{"compound": "AuMo2C", "space_group": "R3m", "method": "PBEsol", "calculated band gap [eV]": 0.00}
{"compound": "Ga3Ta3B", "space_group": "Imm2", "method": "GAM", "calculated band gap [eV]": 0.00}
{"compound": "ZnMgO2", "space_group": "P-4m2", "system": "+1% [001] uniaxial strain", "lab value": "Mg0.5Zn0.5O (alloy): band gap 4.5 eV (film, metastable solid solution)", "method": "HSE06", "calculated band gap [eV]": 3.67}
{"compound": "211 MAX phase vanadium aluminium carbide", "system": "+3% [1-100] uniaxial strain", "lab value": "unstrained V2AlC (MAX phase, P63/mmc): band gap 0 eV (a metal, no gap)", "method": "PBEsol", "calculated band gap [eV]": 0.00}
{"compound": "Cu2GeSSe2", "space_group": "Cmc21", "system": "(010) plane strained biaxially by +2.4%", "method": "B3LYP", "calculated band gap [eV]": 1.02}
{"compound": "Sc2Y2Se3S", "space_group": "Pm", "system": "(001) plane strained biaxially by -3%", "method": "r2SCAN+rVV10", "calculated band gap [eV]": 0.00}
{"compound": "Mg3Te2S", "space_group": "Cm", "method": "rVV10", "calculated band gap [eV]": 1.55}
{"compound": "GaIn3Se4", "space_group": "R3m", "system": "(0001) plane strained biaxially by +3%", "method": "MS-PBEl", "calculated band gap [eV]": 0.15}